DFT results

compound & symmetry & system & method & remark & result \\
\hline
AlIr3V2 & P4/mmm & - & r2SCAN+SOC & - & DOS near E_F (about ±0.4 eV) 0.751 states/eV per atom \\
In2Y6C & Fm-3m & N atom occupying a C lattice site, 1 in 4 & r2SCAN+SOC & - & DOS near E_F (about ±0.4 eV) 0.710 states/eV per atom \\
AgAu5 & P4/mmm & Pt atom occupying an Ag lattice site, 1 in 4 & AM05 & - & DOS near E_F (about ±0.4 eV) 0.308 states/eV per atom \\
Ru2MoTi3 & P4/mmm & Ag atom occupying a Ru lattice site, 1 in 8 & LDA & - & DOS near E_F (about ±0.4 eV) 0.713 states/eV per atom \\
ZnLa2Ca & Immm & neutral Ca vacancy, 36-atom cell & HISS & - & DOS near E_F (about ±0.4 eV) 0.754 states/eV per atom \\
MnFe2Si & Fm-3m & Ag substituting for Si, 1 in 8 & HSE06 & - & DOS near E_F (about ±0.4 eV) 0.450 states/eV per atom; spin polarization P close to the Fermi level -39.25 %; net spin magnetic moment per cell 54.33 μB; largest local spin magnetic moment μ_spin 3.053 μB \\
Cu3Au & P63/mmc & Ni atom occupying a Cu lattice site, 1 in 18 & PBEsol & - & DOS near E_F (about ±0.4 eV) 0.354 states/eV per atom \\
Ru7Mo3Nb4 & P2/m & W atom occupying a Mo lattice site (8-fold site), 1 in 6 & PBEsol & - & DOS near E_F (about ±0.4 eV) 0.692 states/eV per atom \\
CdYb2S4 & I41/amd & neutral Cd on the S site, 28-atom cell & SCAN+rVV10 & doubtful: a label or description may not fit the structure that was computed & DOS near E_F (about ±0.4 eV) 0.276 states/eV per atom \\
TiNb3C2N2 & R3m & neutral N vacancy (next to 3 Nb and 3 Ti), 32-atom cell & LDA & - & DOS near E_F (about ±0.4 eV) 0.349 states/eV per atom \\
Nb3HfO8 & R-3m & N atom occupying an O lattice site (site 1 of 4), 4.17% N & PBEsol & doubtful: the average over energy may be far from the value at the Fermi level itself, and can even change the other way & DOS near E_F (about ±0.4 eV) 0.733 states/eV per atom \\
Co2Ti5 & C2/c & neutral Co self-interstitial, 28-atom cell & PBEsol & doubtful: it relaxed to a cell whose proportions differ from the given one's by over 8% & DOS near E_F (about ±0.4 eV) 1.060 states/eV per atom \\
Ca2Ag4Zn3Al & P-4m2 & - & r2SCAN & doubtful & DOS near E_F (about ±0.4 eV) 0.396 states/eV per atom \\
Nb2Mo2S7Se & P3m1 & neutral S vacancy (site 6 of 7), 36-atom cell & vdW-DF & - & DOS near E_F (about ±0.4 eV) 0.469 states/eV per atom \\
ZrTi3Se8 & P2/m & - & r2SCAN+D3(BJ) & - & DOS near E_F (about ±0.4 eV) 0.254 states/eV per atom \\
CrNaF6 & R-3 & Mn atom occupying a Cr lattice site, 1 in 4 & MVS & - & DOS near E_F (about ±0.4 eV) 0.509 states/eV per atom; spin polarization P close to the Fermi level 99.87 %; net spin magnetic moment per cell 5 μB; largest local spin magnetic moment μ_spin 2.359 μB \\